Vacancy-assisted Zn migration in MoC in P$\bar{6}$m2 (substituting for C, as a complex with a vacant C site) was studied in PBEsol on r2SCAN geometries (remark: not checked against measurements), where its solute–vacancy binding energy (positive = attractive) equals 0.36 eV.
Within r2SCAN meta-GGA, vacancy-assisted Cd migration in TaC in Fm$\bar{3}$m (substituting for Ta, as a complex with a vacant Ta site) (remark: not checked against measurements) is found to have a solute–vacancy binding energy (positive = attractive) of -0.05 eV.
Within r2SCAN meta-GGA, vacancy-assisted Os migration in Ti$_5$Si$_3$ in P6$_3$/mcm (substituting for Ti, as a complex with a vacant Ti site) (remark: not checked against measurements) is found to have a solute–vacancy binding energy (positive = attractive) of 0.10 eV.